[r2SCAN+rVV10] pyridine adsorbed on Si0.5Ge0.5(100)-(2×1), with one Cl on each dimer atom, 0.82 intact molecules per nm² (remark: not checked against measurements; one random arrangement of the alloy; a bond of the surface opens): adsorbate binding energy E_b (more negative = stronger binding) = -0.59 eV
[ωB97M-V//PBE0-D3(BJ)] gas-phase reaction Cu(Me-amd) + H2O → Cu(OH) + HMe-amd, Me-amd: N,N'-dimethylacetamidinato (remark: not checked against measurements): reaction enthalpy at 298 K = 39.4 kJ mol⁻¹, Gibbs free energy of reaction at 298 K and 1 bar = 35 kJ mol⁻¹, Gibbs free energy of reaction at 500 K and 1 bar = 32 kJ mol⁻¹, Gibbs free energy of reaction at 700 K and 1 bar = 28 kJ mol⁻¹
[ωB97M-V//ωB97X-D3(BJ)] removal of NH2 from gaseous CoCl2(NH2) to leave CoCl2 (remark: not checked against measurements): energy required to break the bond at T = 0 K = 1.24 eV
[harmonic transition-state theory on r2SCAN+rVV10//rev-vdW-DF2] dissociation of adsorbed Ti(C2H5)Cl3 into adsorbed Ti(C2H4)Cl3 and an adsorbed H atom on Al-terminated γ-TiAl(110) (remark: the same calculation in rev-vdW-DF2 missed its lab check on barriers; the slab's lower magnetic state isn't used; further bonds break past the saddle): lg(k_fwd/s⁻¹) at 200 °C = 4.3, lg(k_fwd/s⁻¹) at 300 °C = 5.8, lg(k_fwd/s⁻¹) at 400 °C = 6.9, log10(k_rev/s⁻¹) at 300 °C, per site at unit coverages = 6.0
[HSE06 on r2SCAN geometries] amorphous indium gallium zinc oxide with an atomic ratio of In:Ga:Zn = 1:1:2, O atom (bonded to 2 Ga and 1 Zn; 2.95 Å from the defect) at an O vacancy (charge +2; the missing O was bonded to 1 Ga and 2 Zn; nearest metals Zn at 2.4 Å, Zn at 2.5 Å, Ga at 3.0 Å, Zn at 3.6 Å and Zn at 3.6 Å) (remark: such values missed their lab check; a learned potential made the glass): C_Q (e²qQ/h) of ¹⁷O = 4.18 MHz
[HSE06 on r2SCAN geometries] amorphous ternary oxide containing indium and gallium in a mole ratio of 1 to 1, O atom (bonded to 1 In and 2 Ga; 3.08 Å from the defect) at an O vacancy (charge +2; the missing O was bonded to 3 In and 1 Ga; nearest metals In at 2.2 Å, Ga at 2.3 Å, In at 2.5 Å, In at 2.6 Å and Ga at 3.8 Å) (remark: such values missed their lab check; a learned potential made the glass; the sign means little, as η is near 1): C_Q (e²qQ/h) of ¹⁷O = 4.43 MHz
[DFT-r2SCAN] amorphous InGaZnO4 (cooled at 270 K/ps), Ga atom (bonded to 4 O; 3.72 Å from the defect) at an O vacancy holding two H (charge 0; as two H on metals; the missing O was bonded to 2 In, 1 Ga and 1 Zn; nearest metals Ga at 1.8 Å, In at 2.2 Å, In at 2.3 Å, Zn at 2.3 Å and In at 3.6 Å) (remark: such values missed their lab check; a learned potential made the glass): ⁷¹Ga quadrupole coupling constant (C_Q) = 11.7 MHz, asymmetry parameter of the nuclear quadrupole interaction = 0.79
[optB88-vdW//rev-vdW-DF2] *SiClI2 → *SiI2 + *Cl on t-WSi2(112) (tetragonal phase, Si-terminated) (remark: the same calculation in rev-vdW-DF2 missed its lab check; no saddle was found on the path): E_a along the proposed path (from the adsorbed reactant) = 0.30 eV
[r2SCAN+rVV10] wurtzite Al0.67Sc0.33N containing 12.5 at.% lutetium relative to total cations, stress-free, single Al26Sc16Lu6N48 special quasirandom structure, collective polarization reversal through the hexagonal-BN-like intermediate: average anion displacement during polarization switching, measured against the cations = 0.930 Å, average dynamical charge per anion along the switching path = -3.07 e
[ωB97M-V/C-PCM//B3LYP-D4] Si-Sn oxidation reaction of SiH2(OH)-SnH3 (a molecular model of SiGeSn) with aqueous peroxyacetic acid, stepwise oxidation mechanism, 3 additional explicit waters, etchant concentration 1 mol/L (remark: this method missed its lab check; the change with temperature is unreliable): log10 of the pseudo-first-order Eyring rate constant per bond in s⁻¹ at 80 °C and 1 mol/L etchant = -1.4
[DFT-r2SCAN] bare Pt(111), one impact of a neutral 14.3 eV Xe atom, incident at 45° from the normal, on a line that passes 1.37 Å from Pt at the top and 0.74 Å from Pt at the top, slab at 0 K, at the moment of the greatest force on the projectile (remark: not checked against measurements; one trajectory, not a mean): potential energy V (zero for the slab at rest with the projectile far away) = 5.10 eV
[DFT (LDA)] 2 QL α-In2Se3 film (AbBcA BaCcB from bottom to top, four-coordinate sides on the outside), stacking listed bottom to top, anions in uppercase (remark: not checked against measurements; a layer's own planes slip at some shifts, so it may keep its form only by symmetry): spacing of the atomic planes bounding the van der Waals gap = 2.793 Å, potential step ΔV (upper minus lower vacuum) = 40.7 mV, ω_shear (rigid layers) = 13.8 cm^-1, rigid-layer breathing mode frequency = 23.4 cm^-1, average electrostatic potential at the top-layer atoms relative to the bottom-layer atoms = 41.4 mV
[scalar-relativistic PBE0] lithium–lead neutral-atom pair in isolation, zero of energy at infinitely separated atoms, lowest electronic state obtained (remark: not checked against measurements; lacks spin-orbit coupling, which matters here): interatomic potential energy U(r) at r = 2.2 Å = -0.957 eV
[r2SCAN+rVV10//rev-vdW-DF2] RuH(PF2)2* → RuH(PF2)* + PF2* on Ru(0001) (remark: the same calculation in rev-vdW-DF2 missed its lab check; an earlier saddle may be higher): activation energy from the adsorbed reactant = 0.44 eV
[PBE0-D3(BJ)] gaseous RuI (remark: spin-orbit coupling is treated only roughly): electric dipole moment = 4.75 D, energy of the highest occupied molecular orbital = -5.99 eV, calculated HOMO–LUMO gap = 3.11 eV, ZPVE = 1.3 kJ mol⁻¹, standard-state entropy at 298 K = 269 J/(mol K), harmonic wavenumber of the most intense infrared absorption = 214 cm^-1
[HSE06 on r2SCAN geometries] amorphous In2O3, In atom (bonded to 6 O at 2.01 to 2.48 Å), defect-free, quenched sample 1 (remark: such values missed their lab check, which had only other elements; a learned potential made the glass): QCC C_Q for In-115 = -273 MHz
[PBEsol ΔSCF on r2SCAN+rVV10 geometries] bare Si(100) in the p(2×2) buckled-dimer reconstruction, surface Si atom (bonded to 3 Si, and to In of the adsorbate; 0.1 Å below the adsorbate-free surface's top heavy atom) beside intact adsorbed InMe3, adsorbed at an areal density of 0.85/nm² (remark: its lab check passed, but had no case like this; at best metastable, as a reacted form is lower): binding energy E_b of the silicon 2p3/2 level with respect to the vacuum level of the surface without adsorbates (calibrated to one measured line) = 103.84 eV, Si 2p3/2 core-level shift with respect to the substrate line = -0.50 eV
[DFT-r2SCAN] amorphous ternary oxide containing indium and gallium in a mole ratio of 3 to 1, O atom (bonded to 4 In; to 3 In without the defect; 3.54 Å from the defect) at an O vacancy holding one H (charge -1; as H on metal; the missing O was bonded to 3 In and 1 Ga; nearest metals Ga at 1.3 Å, In at 1.7 Å, In at 2.6 Å, In at 2.6 Å and In at 3.7 Å) (remark: not checked against measurements; a learned potential made the glass; metals trap two of the electrons, and in HSE06 such forms are almost never as stable as charge +1; without the cell's charged background, about 0.2 eV higher per unit of positive charge; with the core hole its sign may differ): initial-state O 1s core-level binding energy shift relative to the O average in the defect-free film = 0.15 eV, O 1s binding energy shift without final-state effects, relative to the same atom in the absence of the defect = 0.18 eV
[ωB97M-V//ωB97X-D3(BJ)] gaseous LaF, name: lanthanum monofluoride (remark: spin-contaminated; not a one-electron transition, so may not be a spectrum's first strong band): La 6s character of the vertically ionized orbital = 82 %, La 5d character of the vertically ionized orbital = 13 %, ionized-orbital character not attributable to occupied free-atom shells (vertical ionization) = 5 %, r_rms (ionized orbital, vertical ionization) = 2.4 Å
[DFT-HSE06] β-trisilicon tetranitride, arsenic-for-nitrogen substitution, nitrogen site having 3 silicon neighbours, mean distance 1.74 Å, excess of spin-up over spin-down worth 0 μB at charge 0 and 1 μB at charge -1 (remark: one charge is never the lowest (negative U); such energies were too low in their lab check): vertical optical ionization energy, electron to the conduction band, initial charge state -1 = 2.39 eV, vertical PL energy, valence band hole captured by the defect at q = -1 = 3.38 eV
[r2SCAN-D4/SMD//B3LYP-D4] ethylenediamine-promoted aqueous Si-C bond breaking by H2O in the SiF3-CH3 cluster model of low-k carbon-doped oxide, 3 extra explicit H2O, [etchant] = 1 M, associative pathway (remark: this method missed its lab check; the change with temperature is unreliable): log10 of the pseudo-first-order Eyring rate constant per bond in s⁻¹ at 80 °C and 1 mol/L etchant = -5.8
[r2SCAN+rVV10//rev-vdW-DF2] Zn(dmap) adsorbed on Ni(111), dmap: 1-dimethylamino-2-propoxide (remark: the same calculation in rev-vdW-DF2 missed its lab check): reaction energy of formation from solid zinc and the gases CH4, H2O, NH3 and H2 = 2.99 eV
[r2SCAN+rVV10] (OH + H)/Ge(100)-(2×1) with one pair on every dimer and all pairs oriented alike along the row, band of the Ge-O stretch of OH bonded to Ge (2 modes per cell) at the reacting site after the step O-H* + SiMe3(NMe2) → O-SiMe3* + HNMe2, simulation cell of 1.3 nm² (remark: the product may have lower forms): average length of the stretching bonds = 1.801 Å, bond-projected interatomic force constant in Cartesian coordinates = 19.0 eV/Å²
[PBE0-D3(BJ)//ωB97X-D3(BJ)] the gas-phase ion-pair formation e⁻ + SbCl2(SH) → SbCl2⁺ + SH⁻ + e⁻ (remark: not checked against measurements): thermodynamic threshold (T = 0 K) = 8.73 eV